At the HSE06 (partly with r2SCAN force constants) + T-matrix and Boltzmann transport level, a Fe-on-B substitution in cubic boron nitride ([defect] = 1×10²⁰ cm⁻³, q = +1, ignoring scattering from mobile carriers) (remark: the same calculation in r2SCAN missed its lab check on dopants that give free carriers; the defect's scattering is probably a little low; from a small supercell, whose images affect the defect strongly) shows a relative reduction in κph (300 K) of 56 % and an increase in inverse thermal conductivity at 300 K of 1.4 m K/kW.

At the DFT (PBEsol) level, an atomic O adsorbate on the (0001)-oriented surface of ruthenium (Ru) (space group P63/mmc) (O in a mid-terrace hcp site, bound to 3 terrace Ru atoms, one O per 8.1 Å of step, close-packed A step (square microfacet), unreconstructed vicinal (01-19) surface, alternating A and B steps, mean terrace width 10.5 Å) shows a height relative to the unrelaxed terrace of 1.12 Å and a minimum O-Ru distance of 1.98 Å.

At the vdW-DF2 level, Cu(100) with adsorbed NH3 and no other surface species or termination layer (adsorbed as the whole molecule, 0.99 per square nanometre) shows a shortest N-Cu bond length between adsorbate and surface of 2.18 Å.

At the rev-vdW-DF2 level, MoF5 on the Si-terminated (110) surface of Mo5Si3 (remark: some starts fell apart, so it may be short-lived) shows a ΔZPVE on adsorption of 0.04 eV, a net Bader charge of the adsorbate of -1.81 e, a work-function difference between the surface with and without the adsorbate, one adsorbate per 1.01 nm² of 0.30 eV and an ω_max of the adsorbate (harmonic) of 636 cm⁻¹.

At the LAK on r2SCAN geometries level, an In atom (bonded to 5 O; 3.82 Å from the defect) at an O vacancy (charge +2; the missing O was bonded to 3 Ga; nearest metals Ga at 1.7 Å, Ga at 2.1 Å, Ga at 2.2 Å, Ga at 2.4 Å and Ga at 3.2 Å) in non-crystalline In-Ga oxide of metal composition In:Ga = 1:5 (remark: such values missed their lab check, which had only other elements; a learned potential made the glass) shows a QCC C_Q for In-115 of -286 MHz.

According to PBEsol + Landauer transport, Cl on the Al site at the Σ3 (111)[1-10] symmetric tilt grain boundary of CsCl-type NiAl (3.52 solute atoms/nm²) (remark: the same calculation in r2SCAN missed its lab check on pure metals' clean boundaries; the solute changed the boundary's structure; may not be converged) has an added area-specific resistance vs. the undoped boundary of 0.478 fΩ m², a resistance-area product of 1.16 fΩ m², a 1 − T̄ (T̄ = mean electron transmission probability) of 55.7 % and a G/A (Landauer) of 0.4808 ×10¹⁵ S/m².

According to ωB97M-V/SMD//B3LYP-D4 with no outer waters, [PdCl3(OH)]²⁻(aq) (SP-4 geometry, singlet spin state) has a Pd IAO atomic charge of 0.73 e, a mean IAO ligand charge ⟨q(Cl)⟩ of -0.68 e, a hydroxide ligand IAO charge of -0.68 e and an IAO partial charge of the most positively charged hydrogen atom of 0.359 e.

At the DFT (PBEsol) level, the band of the antisymmetric Si-H stretch of SiH3 bonded to Si (2 modes per cell) at the reacting site after the step SiH4(g) → SiH3* + H* (at the two atoms of one dimer (bare Si and bare Si)) on adsorbate-free Si(001)-(2x1) (cell area 2.4 nm²) (remark: the product may have lower forms) shows a harmonic freq. (intensity-weighted avg.) of 2148 cm⁻¹.

At the rev-vdW-DF2 level, In in place of one Rh atom 3.7 Å below the Rh(100) surface (remark: this method missed its lab check on pure metals) shows a substitution energy E_sub with InH3 gas minus 3/2 H2 as the In reservoir and solid Rh as the Rh reservoir of -2.24 eV.

At the PBE0-D3(BJ) on r2SCAN+rVV10 geometries level, the reaction Si-O + H2O → Si-OH + H-O of one molecule with one Si-O bond in SiO2 (amorphous, low density) (one typical bond, r = 1.61 Å, θ(Si–O–Si) = 146°, nearest neighbors of attacked Si: 4 O, of leaving O: 2 Si) (remark: not checked against measurements; the glass is a bond-switching model) shows a ΔE(free molecule + empty glass → pre-reaction complex) of -0.35 eV.

According to scalar-relativistic r2SCAN, the Al + Ta system (two neutral atoms in free space) (energies in the center-of-mass system, collision at zero impact parameter, lowest state found) (remark: not checked against measurements) has an internuclear separation at closest approach for E = 300 eV of 0.777 Å, an internuclear separation at closest approach for E = 1000 eV of 0.550 Å and an internuclear separation at closest approach for E = 3000 eV of 0.3816 Å.

At the a collision-limit estimate on PBE0-D3(BJ) level, the gas-phase reaction Ru(EtCp)Me(CO)2 → RuMe(CO)2 + EtCp (remark: not checked against measurements) shows an upper bound on log10(k∞/s⁻¹) at 200 °C of -22.5, an upper bound on log10(k∞/s⁻¹) at 300 °C of -14.8 and an upper bound on log10(k∞/s⁻¹) at 400 °C of -9.4.